First-principles data

Compound	Symmetry	Functional	Remark	Formation energy from the elements [eV/atom]	experiment
HfTa2TiSi4	Pmm2	LDA	-	-0.41	-
HfTiPb<sub>2</sub>O<sub>6</sub>	Amm2	PBEsol	-	-2.53	-
Cr<sub>4</sub>FeMnS<sub>8</sub>	F-43m	PBE	not the ground state; doubtful: it includes the strain energy of another functional's geometry	-0.63	-
MnFePd3Ni3	P-4m2	vdW-DF2	-	-0.11	-
MnFe2Co	P3m1	PBE	doubtful: it includes the strain energy of another functional's geometry	0.13	-
6H-SiC	P63mc	PW91	doubtful: it includes the strain energy of another functional's geometry	-0.25	formation enthalpy -65.2 kJ/mol (6H, 298 K)
Zr<sub>3</sub>Si<sub>3</sub>N<sub>8</sub>	Pm	PET-MAD-S 1.6 (machine-learned potential)	-	-1.31	-
Mg4As2Te	P-6m2	r2SCAN	-	-0.61	-
SnTiCu	P6<sub>3</sub>mc	r2SCAN	doubtful: it includes the strain energy of another functional's geometry	-0.24	-
Fe<sub>2</sub>BaB<sub>2</sub>O<sub>7</sub>	Cmcm	PBE+U	-	-2.50	-
LiAlSe2	R-3m	PET-OMat-S (machine-learned potential)	-	-1.01	-
In4Sb3As	P3m1	PBE	-	-0.12	-
ZrTiV2O8	Imm2	PW91	doubtful: it includes the strain energy of another functional's geometry	-2.80	-
Sr6GaP5	P63/mcm	PBEsol	-	-1.02	-
AlIn<sub>4</sub>As<sub>5</sub>	R3m	PBEsol	-	-0.23	-
SnZrHfSe<sub>6</sub>	P3m1	revPBE	doubtful: it includes the strain energy of another functional's geometry	-0.95	-
Al<sub>4</sub>NAs<sub>2</sub>Sb	Pmm2	r2SCAN	-	-0.45	-
Ge2SSe3	C2	PET-OMat-S (machine-learned potential)	-	-0.27	-
W<sub>2</sub>SSe<sub>3</sub>	P3m1	r2SCAN	doubtful: it includes the strain energy of another functional's geometry	-0.68	-
ZnMgO<sub>2</sub>	Fd-3m	SevenNet-l3i5 (machine-learned potential)	-	-2.00	-
HfZrTi2O8	P422	PBE	doubtful: it includes the strain energy of another functional's geometry	-3.23	-
NiMnO<sub>2</sub>	P4/mmm	PBEsol	-	-0.93	-
TiHfPbMgO<sub>6</sub>	F-43m	AM05	-	-2.54	-
Zr<sub>2</sub>PbCaO<sub>6</sub>	I-42m	PBE	doubtful: it includes the strain energy of another functional's geometry	-2.85	-